1. wurtzite AlN (P63mc), Mg on Al's site next to a vacancy of Al, charge -1, spin 3/2, about Cs symmetry, nucleus: Mg with 4 N at 2.00 to 2.03 Å, part of the defect, 2.02 Å from the atom with the most spin: DD-PBE0 on HSE06 geometries (remark: the sign means little, as η is near 1) ²⁵Mg NQCC -3.79 MHz
2. MgO (magnesium oxide), nitrogen–sodium defect pair (N_O–Na_Mg), charge +1, spin 1/2, about Cs symmetry, nucleus: Mg with 5 O at 1.92 to 2.17 Å and 1 N at 1.96 Å, 1.96 Å from the atom with the most spin: DD-PBE0 on HSE06 geometries (remark: this charge is never the stable one) ²⁵Mg NQCC 12.3 MHz, spin-up minus spin-down electron count in the atom's Voronoi cell -0.004 electrons
3. 3C-SiC (F-43m), Mg on Si's site, 3C polytype, charge -1, spin 1/2, about C3v symmetry, nucleus: Mg with 4 C at 2.06 to 2.20 Å, part of the defect, 2.2 Å from the atom with the most spin: DD-PBE0 on HSE06 geometries ²⁵Mg NQCC 18.1 MHz, spin-up minus spin-down electron count in the atom's Voronoi cell 0.050 electrons
4. monoclinic ZrO2 (No. 14), germanium–magnesium defect pair (Ge_Zr–Mg_Zr), charge -1, spin 1/2, about C1 symmetry, nucleus: Mg with 6 O at 2.07 to 2.32 Å, part of the defect, 2.91 Å from the atom with the most spin: r2SCAN on HSE06 geometries (remark: this charge is never the stable one) ²⁵Mg NQCC 8.15 MHz, spin-up minus spin-down electron count in the atom's Voronoi cell 0.002 electrons